Simulation summary

formula & symmetry & method & remark & formation energy from the elements [eV/atom] \\
\hline
CoNiAs & Pnma, No. 62 & HSE06 & doubtful: it includes the strain energy of another functional's geometry & -0.10 \\
KFeAgF6 & C2 & r2SCAN & - & -2.28 \\
Zn4Ge4TeSe3 & P3m1 & LDA & - & -0.01 \\
Hf4O3N2 & C2/m, No. 12 & r2SCAN & - & -2.59 \\